First-principles data

According to HSE06, the (111) surface of Ba2CaTeO6 (Fm-3m) (ending in half a plane of Ca over Ba, from the bulk band edges) has an ionization potential (IP) of 4.2 eV.

According to r2SCAN+rVV10, Y2OCl3 (C2/m) has an average volume per atom of 22 Å^3/atom.

According to r2SCAN with HSE06 band edges, Sb_Al in alpha-alumina (remark: further charges may be stable) has a number of unpaired spins in charge state +2 of 0.00, a number of unpaired spins in charge state 0 of 0.00, a number of unpaired spins in charge state -1 of 1 and a number of unpaired spins in charge state -2 of 0.00.

At the HSE06 level, the (Y_Hf + Y_Hf) complex in ferroelectric orthorhombic hafnium oxide shows a pair binding energy (positive means attraction) for Fermi level in the middle of the gap of -0.14 eV, a pair binding energy (positive means attraction) for Fermi level at the conduction band minimum of -0.14 eV and a pair binding energy (positive means attraction) for neutral pair from neutral constituents of 0.30 eV.

According to r2SCAN, a 8H-silicon carbide(10-10) slab (top layer SiC (out of Si3C3), then Si2C2 (out of Si3C3) and Si2C2) has an E_vac − EF of 4.9 eV. When SiC (phase not stated) is measured, the work function is 3.5 eV (effective Richardson value, thermionic emission).

At the r2SCAN+rVV10 with HSE06 band edges level, Co on Mg's site in NiAs-type MgTe (P63/mmc) (in the growth that favours it most) shows a defect formation energy at the valence band maximum (q = +1) of 0.91 eV, a defect formation energy at the valence band maximum (q = 0) of 0.92 eV and a defect formation energy at the valence band maximum (q = -1) of 2.01 eV.

According to r2SCAN+rVV10, a K3GaTe3(011) slab (P2_1/c, #14) (top layer Te, then K and Ga) has a surface energy σ of 0.3 J/m2.

According to HSE06, an olivine-type Mg2SnSe4(121) slab (top layer Se (out of 3 Se), then 2 Se (out of 3 Se) and Se, from the bulk band edges) has an ionization potential (IP) of 6.7 eV.

According to HSE06, a La3Si6N11(111) slab (P4bm, #100) (top layer half a plane of N, then La, from the bulk band edges) has an electron affinity χ of 1.8 eV.

At the HSE06 level, a strontium fluoroberyllate(11-1) slab (P2_1/c, #14) (top layer F (out of 3 F), then 2 F (out of 3 F) and Sr, from the bulk band edges) shows an electron affinity χ of 0.5 eV.

According to r2SCAN with HSE06 band edges, As_Zn in LaZn3As3 (Pnma, #62) (Wyck. 4c, x/a = 0.05, y/b = 0.25, z/c = 0.77) (remark: further charges may be stable) has a donor level (+1/0) above Ev of 0.44 eV and a donor level (+1/0) below Ec of 0.01 eV.

According to r2SCAN with HSE06 band edges, Mg_Hg in ordered Mg0.75Hg0.25S (P-43m, #215) (growth conditions giving the lowest defect formation energy) has a defect formation energy at the valence band maximum (q = +2) of 0.39 eV and a defect formation energy at the valence band maximum (q = 0) of -0.04 eV.